{"compound": "In2GaAl2As5", "space_group": "R3m", "system": "(11-20) surface, 6.2 Å thick film", "method": "vdW-DF-cx", "remark": "doubtful: it includes the strain energy of another functional's geometry", "surface energy [J m-2]": 0.77}
{"compound": "potassium iodide", "space_group": "Fm-3m", "system": "(001) surface, 10.8 Å thick film", "method": "HSE06@PBE", "CBM depth below vacuum [eV]": 1.58, "measured": "KI (Fm-3m): electron affinity = 1.1 eV"}
{"compound": "AlWRu", "space_group": "P3m1", "method": "DFT-r2SCAN", "N(E) within ~0.2 eV of EF [states/eV per atom]": 0.718, "mean Fermi speed [10⁵ m/s]": 4.077}
{"compound": "Rh2CoNiAl4", "space_group": "P4/mmm", "method": "DFT-PBEsol", "N(E) within ~0.4 eV of EF [states/eV per atom]": 0.467, "spin polarisation in the vicinity of the Fermi level [%]": 3.94, "highest spin magnetic moment among all atomic sites [μB]": 0.160}